Computed values

compound & system & functional & remark & mean Z*_aa(Na) [e] & ⟨Z*_bb⟩ of Na [e] & Born effective charge along c averaged over all Na ions [e] & mean Z*_aa(Ta) [e] & ⟨Z*_bb⟩ of Ta [e] & Born effective charge along c averaged over all Ta ions [e] \\
\hline
NaTaO3 perovskite & (111)-oriented film under 0% biaxial strain, space group P21/c, pseudocubic setting with a ≤ b ≤ c & PBEsol on r2SCAN+rVV10 geometries & not checked against measurements; functionals give different space groups & 1.07 & 1.07 & 1.08 & 8.31 & 8.31 & 8.32 \\